tetragonal AgCu₂Pd in No. 123 | DFT-PBEsol | density ρ: 10.52 g/cc | average distance from each atom to its closest neighbor: 2.627 angstrom | unit-cell parameter a: 3.933 angstrom | lattice constant c: 3.483 angstrom | mean distance between the palladium site and the 12 closest atoms: 2.678 angstrom
tetragonal MnRu₅Si₄ in No. 123 | DFT (r2SCAN) (remark: not the ground state) | density ρ: 8.851 g/cc | average distance from each atom to its closest neighbor: 2.497 angstrom | unit-cell parameter a: 2.922 angstrom | lattice constant c: 14.78 angstrom | mean distance between the manganese site and the 14 closest atoms: 2.768 angstrom